Formula & Symmetry & Case & Theory & Remark & Result \\
\hline
LiBrF4 & I-4 & - & DFT (PBEsol) & - & bulk elastic modulus 8 GPa \\
CoPd2Ni & P-6m2 & - & r2SCAN meta-GGA & - & density of states within about 0.4 eV of the Fermi energy 1.011 states/eV per atom; spin polarization around the Fermi energy -72.04 %; maximum spin magnetic moment on a single atom 2.191 μB \\
Y3NpH8 & Pm-3m & - & r2SCAN+SOC & not the ground state & density of states within about 0.4 eV of the Fermi energy 0.336 states/eV per atom; maximum spin magnetic moment on a single atom 3.436 μB; magnitude of the largest atomic orbital magnetic moment 1.465 μB \\
YGa3Al2 & P-3m1 & neutral Ga vacancy (V_Ga) (10-fold site), supercell size: 36 atoms & HSE06 hybrid DFT & doubtful & density of states within about 0.4 eV of the Fermi energy 0.331 states/eV per atom \\
Mg8La & I4/mmm & - & SevenNet-0 (machine-learned potential) & doubtful: it relaxed to a cell whose proportions differ from the given one's by over 8% & min. optical phonon freq. at Γ (imag. as negative) 82.26 cm⁻¹ \\
Mn6Cu5AuGa6 & P-62m & far pair & DFT (PBEsol) & - & lattice parameter a 7.169 Å; c-axis lattice parameter 10.60 Å; minimum Au–Au separation 5.298 Å \\
Ga5AlP5As & P3m1 & Si-on-P substitution (Si_P) (site 1 of 5), substitution level 1/15 & HSE06 hybrid DFT & doubtful: it includes the strain energy of another functional's geometry & energy of substitution 2.11 eV \\
Sn2Si7C & R3m & - & DFT (PBEsol) & without LO-TO splitting & maximum zone-center phonon frequency (no LO-TO splitting) 714 cm⁻¹ \\
Hf2SiGeO8 & I-4m2 & - & SevenNet-l3i5 (machine-learned potential) & - & formation enthalpy -2.89 eV per atom \\
Ba3Au4 & - & thin film exposing the (010) face, thickness of about 12 Å, with substitution of the outermost Au by Ni & r2SCAN meta-GGA & - & density of states within about 0.2 eV of the Fermi energy 0.580 states/eV per atom; spin polarization around the Fermi energy -2.27 %; maximum spin magnetic moment on a single atom 0.511 μB \\
Cu2AgAuGa4O8 & C2/m & - & HSE06 hybrid DFT & - & alloy formation enthalpy from the R-3m parent compounds AgAu3Ga4O8 and Cu3AgGa4O8 0.760 meV atom⁻¹ \\
Na2TaVSe4 & P-6m2 & - & r2SCAN+D3(BJ)-ATM & doubtful: it includes the strain energy of another functional's geometry & formation enthalpy -1.07 eV per atom \\
ScBi2InO6 & R3 & Pb-on-Bi substitution (Pb_Bi) (site 2 of 2), substitution level 1/8 & DFT-LDA & doubtful: it includes the strain energy of another functional's geometry & energy of substitution 0.81 eV \\
AuCu I & - & Ge-on-Au substitution (Ge_Au), doped with 25% germanium & r2SCAN meta-GGA & - & lattice parameter a 2.832 Å; c-axis lattice parameter 3.593 Å; ⟨d⟩ from the doped site to its 12 NNs 2.738 Å; ΔV_atom/V_atom -0.824 % \\
Y2Ge2Bi & P4/mbm & Cd substituting for Bi, 1 in 6 & r2SCAN meta-GGA & - & lattice parameter a 7.640 Å; c-axis lattice parameter 4.113 Å; ⟨d⟩ from the doped site to its 4 NNs 2.911 Å; ΔV_atom/V_atom -1.004 % \\
In3Ga3N4As2 & Cm & neutral In-on-Ga antisite (In_Ga) (next to 4 N), 36-atom supercell, referenced to the pure elements & r2SCAN+SOC & doubtful: it includes the strain energy of another functional's geometry & E_form -0.29 eV \\
La3Ag3In & P-1 & Pb substituting for Ag (next to 1 Ag, 1 In and 7 La), 1 in 12 & DFT (PBEsol) & - & energy of substitution -0.74 eV \\
YSc2Pd4Zn & R-3m & Ga-on-Zn substitution (Ga_Zn), substitution level 1/4 & r2SCAN+rVV10 & - & density of states within about 0.4 eV of the Fermi energy 0.587 states/eV per atom \\
Sc2Ni6B & Fm-3m & C substituting for B, 1 in 4 & PET-OMat-S (machine-learned potential) & - & energy of substitution 1.14 eV \\
Fe8Si & I4/mmm & (101) surface, 6.2 Å film & r2SCAN meta-GGA & doubtful: this method may have relaxed the cell to another structure than the given one & density of states within about 0.2 eV of the Fermi energy 0.632 states/eV per atom \\
NbFeNiGa & I-4m2 & (100) surface, 7.7 Å film & r2SCAN meta-GGA & - & electron work function 4.33 eV \\
SrCaMnSe3 & Cmcm & Cl-on-Se substitution (Cl_Se) (6-fold site), substitution level 1/18 & r2SCAN meta-GGA & not the ground state & energy of substitution 0.91 eV \\
RbCdInCl6 & P312 & (11-20) facet, thickness t = 6.7 Å & r2SCAN+SOC & doubtful: it includes the strain energy of another functional's geometry & surface energy σ 0.17 J/m2 \\
Mg3IrAu2 & P4/mmm & - & PET-OMat-S (machine-learned potential) & - & VRH shear modulus G 42.86 GPa; E_Hill 111.6 GPa; elastic constant C11 140.5 GPa; elastic constant C12 73.21 GPa; elastic constant C13 77.39 GPa; elastic constant C33 113.2 GPa \\